Calculated properties

Trichloro(cyclopentadienyl)hafnium adsorbed on a full inhibitor layer of bis(dimethylamino)dimethylsilane (bound by SiMe2(NMe2)2 + H* → SiC4H12N* + C2H7N; 2.1 per nm²) on amorphous SiO2 with 4.1 OH per nm² (1.45 nm² cell) was studied in r2SCAN+rVV10 (remark: not checked against measurements; one patch of a glass that a learned potential made; the slab has a lower form), where its molecular E_ads, negative for exothermic adsorption equals -0.77 eV.